DFT results

Within optB88-vdW//rev-vdW-DF2, Ni(tmeda)Cl2 adsorbed on Al/Ni-terminated NiAl(110) precovered with 6.1 Cl per nm² (1.64 nm² cell, tmeda: tetramethylethylenediamine) (remark: the same calculation in rev-vdW-DF2 missed its lab check on clean surfaces; the search may have missed a lower arrangement of the layer) is found to have a chemisorption or physisorption energy (negative if bound) of -2.09 eV and a weakening of adsorption relative to the clean surface (positive if weaker) of -0.32 eV.

the surface reaction AlH₃F_ads → AlH₃_ads + F_ads on single-crystal W(110) was studied in optB88-vdW//rev-vdW-DF2 (remark: the same calculation in rev-vdW-DF2 missed its lab check), where its activation energy (Ea) relative to the adsorbed reactant state equals 1.07 eV.